First-principles data

the reaction RuCl2(CO)3* → RuCl(CO)3* + Cl* on Ru/Si-terminated CsCl-type RuSi(110) precovered with 4.1 I per nm², 0.97 nm² cell
functional: RPBE//rev-vdW-DF2
remark: it binds differently on the clean surface
transition-state destabilization relative to the clean surface, both energies referenced to the gas (positive = less stable): 1.68 eV

added Ti atom in a-Al3O3N, charge state +3, averaged over cells
functional: HSE06 on r²SCAN geometries
remark: not checked against measurements; a learned potential made the glass; a lower path may be missing; the glass settles at the lowest site, which raises the barrier
Em for migration 10 Å away from the lowest-energy site: 3.32 eV

amorphous SiO2 with 4.1 F atoms/nm², C atom (bonded to H, C and N; one of 2 alike) of intact adsorbed 1,3-dimethylimidazol-2-ylidene, adsorbate coverage of 0.69 per nm²
functional: r²SCAN on r²SCAN+rVV10 geometries
remark: one small patch, and a learned potential made the glass; the surface is metastable, as it has a lower form
ground-state partial charge on C from Bader analysis: 0.45 e
atoms-in-molecules (AIM) charge on C with the core vacancy present and its charge counted: -0.79 e
number of electrons gained by the adsorbate on core-hole formation from Bader analysis, which overestimates the charge transfer: 0.13

GaAs (gallium arsenide), manganese-for-gallium substitution, -1 charge state, S = 5/2, nearly tetrahedral (Td) symmetry
functional: r²SCAN on HSE06 geometries
spin population summed over all As atoms: 0.21 electrons
spin population summed over all Ga atoms: 0.21 electrons
spin population summed over all Mn atoms: 4.58 electrons

Mg substituting for Ni at the Σ9 (221)[1-10] symmetric tilt grain boundary in CsCl-type NiAl, 1.35 solute atoms per nm²
functional: PBEsol + Landauer transport
remark: the same calculation in r2SCAN missed its lab check on pure metals' clean boundaries; a lower structure may exist; may not be converged
ΔRA relative to the clean boundary: -0.040 fΩ m²
area-specific resistance: 1.02 fΩ m²
mean probability of electron backscattering at the interface: 52.0 %
Landauer G/A: 0.5108 ×10¹⁵ S/m²

tetragonal niobium nitride (Nb4N3) (I4/mmm, No. 139), interstitial gallium (Ga_i) diffusion
functional: optB86b-vdW on r²SCAN geometries
remark: not checked against measurements
Em in the (001) plane: 3.67 eV
upper limit on the migration energy for diffusion in all three dimensions: 4.80 eV
solution energy at the highest saddle point, relative to bulk Ga: 7.25 eV

adsorbate-free Co (0001) facet, surface Co atom (bonded to 9 Co, and to Cl of the adsorbate; 0.1 Å above the adsorbate-free surface's top heavy atom; one of 5 alike) beside the adsorbed product of the step AlCl3 → AlCl2* + Cl*, adsorbate coverage of 1.19 per nm²
functional: r²SCAN ΔSCF on r²SCAN+rVV10 geometries
remark: its lab check passed, but had no case like this; its calibration, in a metal, may not carry over; the product may have lower forms; about the mean of a spin-split line
BE(Co 2p3/2) relative to the Fermi edge with single-line experimental calibration: 778.28 eV

amorphous InGaZnO4 with a surface OH density of 6.9 nm⁻², band of the O-H stretch of OH bonded to Al and Zn (one mode per cell) at the reacting site after the step O-AlCl2* + H2O → O-AlCl(OH)* + HCl (earlier: AlCl3 monomer binds at O-H and loses Cl as HCl), 1.2 nm² per periodic cell
functional: GGA-PBEsol
remark: not checked against measurements; one small patch, and a learned potential made the glass; the product may have lower forms; rough, from few k-points
in-plane infrared intensity Ix + Iy per cell: 130 km/mol

pristine (110) facet of GaP, reaction Ga(C2H5)3(g) → Ga(C2H5)2* + C2H5* (dissociative adsorption; Ga(C2H5)2 goes to the P atom and C2H5 to the Ga atom) at two bonded surface atoms (bare Ga and bare P), A_cell = 1.25 nm²
functional: r²SCAN+rVV10
ZPE(adsorbed pre-reaction complex) − ZPE(separated reactants): 0.00 eV
zero-point-energy change from the separated reactants to the product: 0.02 eV

the reaction Rh(MeCp)(chd)* + O* → Rh(MeCp)* + cyclo[CH(O)CH2CH2CHCHCH]* on Rh(111), chd: 1,3-cyclohexadiene
functional: r²SCAN+rVV10//rev-vdW-DF2
remark: this method puts whole depositions too far uphill; the slab's lower magnetic state isn't used
ΔrE for separately adsorbed species: -1.83 eV

bare Si(100), with buckled dimers (p(2×2)), gain peak (mostly the N-C stretch of CH3 bonded to N; the higher in wavenumber of 2 such) in the infrared difference spectrum (after less before, reacting groups only, field normal to the surface, 20 cm-1 line width) of the step Hf(NEtMe)4 → Hf(NEtMe)3* + NEtMe*, 1.2 nm² cell
functional: r²SCAN+rVV10
remark: the product may have lower forms
harmonic normal-mode frequency: 1018 cm⁻¹

shorted metal-ferroelectric-metal structure of Pca2_1 Hf0.5Zr0.5O2(001) with W(110) as top and bottom electrodes, 8-cation-layer monodomain film, cation-ordered, sharp interfaces, bcc W electrodes strained to the film lattice, 1/2 excess H per terminal cation at the top interface, P referenced to cubic fluorite and directed toward the top electrode
functional: RPBE on r²SCAN+rVV10 geometries
remark: not checked against measurements
change in conduction band offset at the top electrode relative to the stoichiometric interface: -0.15 eV

adsorbate-free Cu (111) facet, surface Cu atom (bonded to 9 Cu, and to Al of the adsorbate; level with the adsorbate-free surface's top heavy atom; one of 2 alike) beside intact adsorbed AlMe2(OiPr), adsorbate coverage of 0.67 per nm²
functional: r²SCAN ΔSCF on r²SCAN+rVV10 geometries
remark: its lab check passed, but had no case like this
BE(Cu 2p3/2) relative to the Fermi edge with single-line experimental calibration: 932.73 eV
ΔEB(Cu 2p3/2) relative to the substrate line: -0.07 eV
initial-state component of the Cu 2p3/2 binding energy shift with respect to the substrate line: -0.15 eV
final-state component of the Cu 2p3/2 CLS (referenced to the substrate line): 0.08 eV

diamond-cubic Ge (Fd-3m), Co on Ge's site, at the measured lattice, charge 0, spin 1/2, about C3v symmetry, nucleus: Ge with 4 Ge at 2.45 to 2.47 Å, 3.97 Å from the atom with the most spin, mean of 6 alike
functional: PBEsol on HSE06 geometries
remark: another electronic state than HSE06's; may be spin-contaminated; the isotropic part lacks core polarization
isotropic ⁷³Ge hyperfine constant: 0.08 MHz
b(⁷³Ge) (hyperfine tensor with A∥ = a + 2b): 0.26 MHz

gas-phase reaction HfCp2Cl2 + cyclo[OSiH2OSiH2OSiH2] → Hf(OSiH2OSiH2OSiH2(cyclo[CHCHCHCHCH]))CpCl2, second reactant: a molecular model of a siloxane ring of three Si; surface modeled: silica
functional: PW6B95-D3(BJ)//ωB97X-D3(BJ)
remark: not checked against measurements; another of the model's groups binds in the highest saddle, which may lie too low
298 K activation enthalpy for the singlet channel measured from the separated-reactant asymptote: 133.0 kJ mol⁻¹

hexagonal ZnO (P63mc) with Bi substituting for 2.78% of the Zn atoms (1.2×10²¹ cm⁻³), periodic dopants in the neutral charge state, lattice vectors of the r2SCAN-relaxed undoped host, spin-orbit effects omitted
functional: HSE06 on r²SCAN geometries
remark: not checked against measurements; one dopant per cell can't show mixed charge states
number of conduction-band electrons per donor: 1

W_Ru substitutional defect at the coincidence-site interface of RuAl(110) and cubic (3C) SiC(111) with Si termination, most open Ru site substituted (one solute per 1.64 nm²), 13:20 commensurate cells, misorientation 16.1°, SiC strains 0.8% and -1.3%
functional: r²SCAN
remark: not checked against measurements; an idealized interface, with no sites tried inside the SiC; the host has moments that may be an artifact
bulk-to-segregation-site energy difference for the solute, substitutional in bulk RuAl as reference (negative = exothermic segregation): 0.05 eV

the W vacancy on Si-terminated C11b WSi2(112), top atoms shifted to the lowest form found in the cut's own cell
functional: r²SCAN + transition-state theory with r²SCAN vibrations
remark: this method missed its lab check on pure metals' adatoms; its lowest form is Si vacancy plus W vacancy plus Si adatom; a lower path may exist; may depend on the cell's size; this form of the face wouldn't be stable in equilibrium; an unusually large prefactor, for which the harmonic approximation is untested
log10 of the in-plane defect diffusivity perpendicular to [11-1] in cm²/s at 300 °C: -38.8

zincblende GeSi, iridium-for-germanium substitution, ordered structure, neutral charge state with 1 unpaired electron
functional: HSE06 (partly with r²SCAN force constants) + T-matrix and Boltzmann transport
remark: the same calculation in r2SCAN missed its lab check; leaves out scattering by the defect's spin or reorientation; from a small supercell, whose images affect the defect strongly; the real, disordered material conducts heat much less well
kL (300 K, defect conc. 1e17 cm⁻³): 130 W/(m K)
κL at 300 K with 1 × 10¹⁸ defects/cm³: 113 W/(m K)
lattice thermal conductivity (LTC) with 1 × 10^19 defects/cm^3 at T = 300 K: 72.7 W/(m K)
phonon thermal conductivity at 300 K and a defect density of 1 × 10²⁰ cm⁻³: 29.2 W/(m K)

an extra Ru atom in amorphous SrTiO3, charge +3, Fermi level at mid-gap, mean over cells' lowest sites
functional: HSE06 on r²SCAN geometries
remark: not checked against measurements; a learned potential made the glass
solution energy referenced to the isolated Ru atom: -4.17 eV

aqueous cleavage of the Si-Si bond of SiH(OSiH3)2-SiH3 (a cluster model of silicon's native oxide) by acid hydrolysis with H3O⁺, adduct-free direct pathway, 1 M etchant, 3 added explicit waters
functional: PBE0-D3(BJ)/SMD//B3LYP-D4
remark: this method missed its lab check; probably too high, as the hydronium must stay beside the bond
relative Gibbs energy of the pre-reactive complex (25 °C, separated reactants as zero): 39.2 kJ mol⁻¹
Gibbs free energy of the transition state (Si–O formation, Si–Si cleavage and 2 H transfers) relative to the separated reactants at 25 °C: 158.3 kJ mol⁻¹
Gibbs free energy of the product complex relative to the separated reactants at 25 °C: -58.9 kJ mol⁻¹

non-crystalline GeS2, one Kr atom, closest guest–host pair Kr···S at 3.22 Å, in one cell's bottleneck centred 1.94 Å from the nearest atom of the glass without the guest
functional: transition-state theory on r²SCAN+rVV10
remark: not checked against measurements; a learned potential made the glass; uncertain by an order of magnitude or more; a real film may be far more permeable
log₁₀ gas permeability in mol·m/(m²·s·Pa), that cell, dilute limit, 25 °C: -31.4
log₁₀ gas permeability in mol·m/(m²·s·Pa), that cell, dilute limit, 200 °C: -25.1
log₁₀ gas permeability in mol·m/(m²·s·Pa), that cell, dilute limit, 400 °C: -21.8

molybdenum (110) with 0.5 monolayer of adsorbed oxygen in threefold hollow sites, forming a (2×1) superstructure, one impact of a neutral 50 eV Ar atom, incident along the normal, on a line that passes 0.97 Å from Mo 0.1 Å below the top and 1.70 Å from Mo at the top, slab at 0 K, depths below the host's highest atom, negative above it
functional: r²SCAN molecular dynamics
remark: one trajectory, not a mean
instantaneous slab kinetic energy (t = 23 fs): 5.72 eV
instantaneous slab kinetic energy (t = 32.4 fs): 23.71 eV
instantaneous slab kinetic energy (t = 60 fs): 22.18 eV
instantaneous slab kinetic energy (t = 73.2 fs): 21.52 eV
instantaneous slab kinetic energy (t = 86.1 fs): 17.72 eV
instantaneous slab kinetic energy (t = 111.7 fs): 10.61 eV

In-Zn-O in the amorphous phase (In:Zn at. ratio 2:1), O atom (bonded to 3 In and 1 Zn; 2.96 Å from the defect) at interstitial H (charge -1; as H on metal; nearest metals Zn at 1.6 Å, Zn at 2.4 Å, In at 2.7 Å, In at 3.3 Å and In at 3.4 Å)
functional: r²SCAN
remark: such values missed their lab check; a learned potential made the glass; usually not the lowest form at this charge
C_Q(¹⁷O): 0.68 MHz
η (EFG): 0.54